According to HSE06, a lithium–gallium defect pair (Li_Mg–Ga_Mg) in rock-salt MgO (charge -1, spin 1/2, about C2v symmetry, nucleus: Mg with 6 O at 2.05 to 2.11 Å, 4.23 Å from the atom with the most spin, mean of 2 alike) (remark: this charge is never the stable one; the isotropic part lacks core polarization) has an isotropic HFCC of magnesium-25 of -6.91 MHz and a b(²⁵Mg) = (A∥ − a)/2 of -0.32 MHz.
At the r2SCAN level, an O atom (bonded to 3 Ga; 2.37 Å from the defect) at an O vacancy (charge +2; the missing O was bonded to 3 Ga; nearest metals Ga at 1.8 Å, Ga at 2.0 Å, Ga at 2.3 Å, Ga at 2.5 Å and Ga at 3.2 Å) in indium gallium oxide (amorphous, 1 In per 5 Ga) (remark: not checked against measurements; a learned potential made the glass; includes a lasting rearrangement of the glass; without the cell's charged background, about 0.2 eV higher per unit of positive charge; with the core hole its sign may differ) shows an O 1s BE shift (initial state only) vs. mean O BE of the defect-free film of 0.44 eV and an O 1s binding energy shift in the initial-state approximation, relative to the same atom without the defect of 0.27 eV.
At the LDA level, perovskite BaZrO3:Mg,W (1 Mg_Zr + 1 W_Zr per 8 f.u.) (most stable ordering identified (C2/m), optimized at zero stress) (remark: not checked against measurements) shows a computed band-gap energy of 1.97 eV.
At the r2SCAN level, an In atom (bonded to 5 O; 3.18 Å from the defect) at an O vacancy holding one H (charge -1; as H on metal; the missing O was bonded to 4 In; nearest metals In at 1.7 Å, In at 1.9 Å, In at 2.6 Å, In at 2.6 Å and In at 4.0 Å) in amorphous indium gallium zinc oxide with an atomic ratio of In:Ga:Zn = 10:1:1 (remark: not checked against measurements; a learned potential made the glass; it may ionize in a larger cell; metals trap two of the electrons, and in HSE06 such forms are almost never as stable as charge +1; without the cell's charged background, about 0.2 eV higher per unit of positive charge; with the core hole its sign may differ) shows an In 1s BE shift (initial state only) vs. mean In BE of the defect-free film of 0.13 eV and an In 1s binding energy shift in the initial-state approximation, relative to the same atom without the defect of -0.12 eV.
At the binary-encounter-Bethe (BEB) theory on G0W0 levels//ωB97X-D3(BJ) level, gaseous SiHBr2I (name: dibromoiodosilane) (remark: not checked against measurements) shows a 12 eV total electron ionisation (EI) cross-section of 1.01 Å², a 15 eV total electron ionisation (EI) cross-section of 3.98 Å², a 20 eV total electron ionisation (EI) cross-section of 8.50 Å², a 30 eV total electron ionisation (EI) cross-section of 13.9 Å², a 50 eV total electron ionisation (EI) cross-section of 17.1 Å² and a 70 eV total electron ionisation (EI) cross-section of 17.0 Å².
According to optB88-vdW//rev-vdW-DF2, OC(O)CC(O)O(a) → CC(O)O(a) + CO2(a) on the iridium (100) surface (remark: not checked against measurements) has a ΔrE for separately adsorbed species of 0.40 eV.
According to HSE06//r2SCAN+rVV10, the reaction HF(g) → HF(surface, split or whole) on Si(110) bearing one H per top Si atom, following adsorption of 2.4 HF per nm² (1.25 nm^2 surface supercell) (remark: r2SCAN+rVV10 missed its lab check on metals; a rebuilt layer, which a real surface needn't reach) has an avg. reaction energy, initial coverage 1.6 nm⁻², final coverage as stated of -0.74 eV.
At the r2SCAN level, tin at the titanium position in hexagonal Ti2AlC in P6_3/mmc shows a QTAIM atomic charge q(Sn) of 0.13 e, a μ(Sn) of 0 μ_B, a relaxation volume of 4.5 Å3, a closest Sn-C contact of 2.39 Å, a closest Sn-Al contact of 2.87 Å and a closest Sn-Ti contact of 3.08 Å.
At the r2SCAN level, a free-standing 0.43 nm diameter [001] nanowire of Al3Ti in I4/mmm (D022 structure, 8 atoms per repeat, as Al6Ti2, 300 K, current along the wire) (remark: not checked against measurements; partly reconstructed from the ideal cut; magnetic here, unlike the bulk, perhaps spuriously; another spin state competes) shows a ballistic quantum conductance at ΔEF = -0.2 eV of 2.11 G₀, a ballistic quantum conductance at ΔEF = -0.1 eV of 2.00 G₀, a ballistic quantum conductance at ΔEF = +0.1 eV of 1.99 G₀ and a ballistic quantum conductance at ΔEF = +0.2 eV of 1.79 G₀.
According to optB88-vdW//rev-vdW-DF2, the reaction CCCHCCF2* → CCCHCCF* + F* on Al/Cu-terminated θ-CuAl2(101) (remark: the same calculation in rev-vdW-DF2 missed its lab check; the saddle has no imaginary mode on a rigid slab) has a forward barrier Ea,fwd, referenced to the adsorbed reactant of 0.59 eV.
According to PBEsol on rescaled r2SCAN geometries, (0001) cleavage through a layer of substitutional Cd on Ru sites in hexagonal Ru in P6_3/mmc (Cd areal density 3.95 nm⁻², i.e. 1 per 4 in-plane primitive cells, uncharged cell, interlayer spacing 2.13 Å at the cut) (remark: the same calculation in r2SCAN missed its lab check; may be of another magnetic state) has a change in relaxed cleavage energy per cadmium atom (energy of segregation from the crystal to the cleaved surface, negative means embrittlement) of -2.35 eV and a relative change in relaxed W_sep vs. the pure crystal of -24.5 %.
According to LAK on r2SCAN geometries, F-43m InSb containing 4.5×10²⁰ cm⁻³ of Si_In defects (3.12% of In sites) (ordered doping with neutral centers, lattice parameters constrained to undoped r2SCAN+rVV10 values, excluding spin-orbit coupling) (remark: the same calculation in HSE06 missed its lab check) has a computed doping-induced change in the separation of the host-like conduction and valence band edges of -0.124 eV.
According to r2SCAN with HSE06 band edges, sodium at the aluminum position in cubic ordered Ga0.75Al0.25P in P-43m (ordered structure, atoms exchanged with the bulk elements) (remark: not checked against measurements) has a formation energy with the Fermi level at midgap of 3.03 eV and a lowest-formation-energy charge state at midgap of -2 e.
At the r2SCAN+rVV10 on rescaled PBEsol geometries level, cleavage through a sheet of Sn on Fe sites in the (100) plane of Fe in Im-3m (3.22 Sn per nm² or 1 per 4 primitive cells of the plane, neutral cell, cut between atomic planes 1.39 Å apart) (remark: not checked against measurements) shows a peak tensile stress in unrelaxed cleavage, approximated by the stress at PBEsol's peak-stress opening of 27.9 GPa.
According to harmonic transition-state theory on optB88-vdW//rev-vdW-DF2, CH3CH(CH3)OH* → CH3CH(CH3)O* + H* on EtCp-precovered Mo(110) (2.3 EtCp/nm²) (cell cross-section 1.75 nm^2) (remark: the same calculation in rev-vdW-DF2 missed its lab check on clean surfaces' barriers; may be too fast, as any rise to the separated fragments isn't counted) has a log10 of the rate constant of the forward reaction in s⁻¹ at 200 °C of 11.2, a log10 of the rate constant of the forward reaction in s⁻¹ at 300 °C of 11.5 and a log10 of the rate constant of the forward reaction in s⁻¹ at 400 °C of 11.7.
At the RPBE//rev-vdW-DF2 level, the RuH2(PF3)4* → RuH2(PF3)3* + PF3* step on Al-terminated RuAl(100) already holding 4.3 C2H5* per nm² (cell cross-section 1.61 nm^2) (remark: the barrier may be too high, as the path starts above the reactants' lowest state; the clean surface's value is doubtful) shows an ETS(covered) − ETS(clean), both relative to the gas phase of 3.22 eV.
At the r2SCAN+rVV10 level, layered hexagonal (held flat) AlN with Zn on 16.7% of the cation sites and Ti on 16.7% of the cation sites (clamped to the wurtzite phase's (0001) plane at 0% biaxial strain, one quasi-random Al32Zn8Ti8N48 cell) (remark: not checked against measurements) shows a cell parameter a of 3.164 Å and a c-axis lattice constant of 4.510 Å.
According to DD-PBE0 on r2SCAN geometries, an additional W atom dissolved in a-SiC:H (42% H) (q = 0, ensemble mean over amorphous models, lowest-energy site in each) (remark: not checked against measurements; the glass is a bond-switching model) has a solution energy (atomic W reference) of -4.40 eV.
At the r2SCAN ΔSCF on HSE06 geometries level, an O atom (bonded to 2 Al at 1.67 to 1.68 Å with an angle of 159°; 2.4 Å into the amorphous Al2O3 from the interface) in a stack of o-HfO2(100)/a-Al2O3 heterostructure (remark: atoms' shifts narrowly missed their lab check; one small model of the interface) shows a core-level shift (CLS) of O 1s from its mean binding energy at interior sites of the amorphous Al2O3 of -1.16 eV.
At the r2SCAN level, Sc on Hf's site in HfZrO4 in Pc (net spin 2 μB at charge +1 and 1 μB at charge 0) (remark: the same atoms are lower as another defect; one charge would lose its carrier to a band; from an extrapolated curve; such values missed their lab check) shows a structural relaxation energy of the q = +1 state from the atomic positions of the q = 0 state of 0.66 eV and a Huang–Rhys factor in charge state +1, starting from the geometry of charge state 0 of 18.
According to r2SCAN+rVV10, polar orthorhombic HfO2 (space group Pca2_1) with 6.25% of the cations replaced by Al and 6.25% by V (mechanically free, single SQS configuration Hf28Al2V2O64, uniform polarization flip, spacer layers turn polar and polar layers turn into spacers) (remark: not checked against measurements) has a switching barrier Eb of 19.0 meV per formula unit, an E_reversed − E_initial (dopants fixed in place) of -9.0 meV per formula unit and a switched charge density along c divided by two (Ps) of 36.7 μC/cm2.
At the rev-vdW-DF2//r2SCAN+rVV10 level, the reaction Si* + 2 Ga(CH3)3(g) → [2 Ga in Si's place, with 2 CH3 adsorbed]* + Si(CH3)4(g) at a top Si atom (originally bonded to 4 O) on a-SiO2 carrying 1.4 free OH nm⁻² (1.45 nm^2 surface supercell) (remark: not checked against measurements; a state may be metastable; another Si also takes a fifth neighbour, which the equation doesn't show; one patch of a glass that a learned potential made; the site is in a strained three-membered ring; the surface is metastable, as it has a lower form) shows a reaction energy of the conversion of -1.54 eV.
At the r2SCAN ΔSCF on r2SCAN+rVV10 geometries level, a Mo atom (in Cl3MoO; bonded to O and 3 Cl, and to 3 Rh of the surface) of the adsorbed product of the step MoOCl4 → MoOCl3* + Cl* on pristine Rh(111) (adsorption density 1.01 nm⁻²) (remark: not checked against measurements; the product may have lower forms; less sure for a transition metal in a compound) shows a Mo 3d5/2 CLS after adding the surface's pre-adsorption work function (ref. Mo bonded to O and 4 Cl in MoOCl4 gas) of -5.63 eV, an initial-state part of the Mo 3d5/2 shift (relative to Mo bonded to O and 4 Cl in gaseous MoOCl4, after adding the adsorbate-free surface's work function) of -2.36 eV and a final-state (screening) part of the Mo 3d5/2 shift (relative to Mo bonded to O and 4 Cl in gaseous MoOCl4, after adding the adsorbate-free surface's work function) of -3.27 eV.
At the HSE06 level, F on O's site next to La on Hf's site in HfO2 in Pca21 (charge -1, spin 1/2, on the O site with 3 Hf at a mean 2.10 Å, about C1 symmetry, nucleus: F with 2 Hf at 2.15 to 2.17 Å and 1 La at 2.47 Å, part of the defect, 2.15 Å from the atom with the most spin) (remark: this charge is never the stable one; the electron may be partly the host's own; in a test radical the isotropic part was over 25% off the all-electron value) shows a smallest-magnitude principal value of the ¹⁹F hyperfine tensor of 4.66 MHz, a principal fluorine-19 hyperfine coupling of intermediate magnitude of -5.70 MHz, a ¹⁹F principal hyperfine coupling constant (largest in magnitude) of -7.37 MHz and a core spin-polarization component of the ¹⁹F isotropic HFCC of -0.69 MHz.
At the r2SCAN level, an In atom (with a share of the trapped electrons; neighbours O at 2.14, 2.23, 2.42 and 2.47 Å; nearest metal Zn at 2.71 Å; 4.24 Å from the defect) at interstitial H (charge -1; as a hydroxyl; nearest metals Ga at 2.4 Å, Zn at 2.5 Å, Ga at 2.8 Å, In at 2.8 Å and Zn at 3.0 Å) in amorphous indium gallium zinc oxide with an atomic ratio of In:Ga:Zn = 1:4:1 (remark: such values missed their lab check, which had only other elements; a learned potential made the glass; metals trap two of the electrons, and in HSE06 such forms are almost never as stable as charge +1) shows a C_Q (e²qQ/h) of ¹¹⁵In of -354 MHz and an electric field gradient asymmetry parameter of 0.39.
According to r2SCAN+rVV10, adsorbed Mo(CO)6 on a fluorinated wz-ZnO (10-10) surface carrying 11.9 F atoms per nm² (intact molecule, surface coverage 0.75 nm^-2) (remark: not checked against measurements; the surface is metastable, as it has a lower form) has an adsorption energy, defined as E(adsorbate/surface) − E(surface) − E(free adsorbate) of -0.75 eV.
At the binary-encounter-Bethe (BEB) theory on G0W0 levels//ωB97X-D3(BJ) level, gaseous NiCl2(NH3) (name: amminedichloronickel) (remark: not checked against measurements) shows a 12 eV total electron ionisation (EI) cross-section of 0.447 Å², a 15 eV total electron ionisation (EI) cross-section of 2.16 Å², a 20 eV total electron ionisation (EI) cross-section of 4.86 Å², a 30 eV total electron ionisation (EI) cross-section of 8.76 Å², a 50 eV total electron ionisation (EI) cross-section of 12.2 Å² and a 70 eV total electron ionisation (EI) cross-section of 13.0 Å².
According to ωB97M-V/SMD//B3LYP-D4, aqueous-phase scission of the tungsten–oxygen bond in WO2(OH)-OWO2OH (a molecular model for WO3) by the OH⁻ ion (3 additional explicit water molecules, 1 M etchant, hydrolysis) (remark: this method missed its lab check; includes the metal's uptake of water; the metal may hold too few waters; forms with a further bridge, which can be much lower, were left out) has a G(product complex) − G(separated reactants) at 25 °C of -95.8 kJ mol⁻¹.
According to r2SCAN, Ag on Zn's site next to a vacancy of S in zinc-blende ZnS in F-43m (charge -1, atom: S with 3 Zn at 2.29 to 2.31 Å and 1 Ag at 2.75 Å, 2.2 Å from the defect) has a ground-state Bader charge of S of -0.92 e and a defect-induced change in the Bader charge on sulfur of 0.02 e.
At the PBEsol on HSE06 geometries level, palladium at the silicon position in beta-Si3N4 (charge -3, spin 1/2, about C1 symmetry, nucleus: N with 3 Si at 1.68 to 2.12 Å and 1 Pd at 2.06 Å, 2.06 Å from the atom with the most spin) shows a ¹⁴N isotropic hyperfine coupling constant of 0.78 MHz, a ¹⁴N anisotropic hyperfine constant b (A∥ = a + 2b) of 2.30 MHz, a quadrupolar coupling constant CQ for nitrogen-14 of 1.07 MHz and a local spin population from Voronoi analysis of 0.042 electrons.
According to r2SCAN+rVV10 with HSE06 band edges, cobalt at an interstitial site in stibnite Sb2S3 in Pnma (remark: a lower state may be missing; less sure for a partly filled d or f shell; a charge may not be stable) has a (2+/3+) charge transition level above the VBM of 0.07 eV and a (2+/3+) charge transition level below the CBM of 1.76 eV.
According to ωB97X-D3(BJ), the gas-phase protolysis YCl3 + CH3OH → Y(CH3O)Cl2 + HCl has a length of the first reactant's yttrium–chlorine bond undergoing reaction of 2.43 Å, a Mayer bond order of the reacting Y-Cl bond in the first reactant of 1.02, a Hirshfeld charge of Y in the first reactant of 0.87 e, a reacting H-O bond distance in reactant 2 of 0.96 Å and a Mayer's bond order for the reacting hydrogen-oxygen bond in the second-listed reactant of 0.98.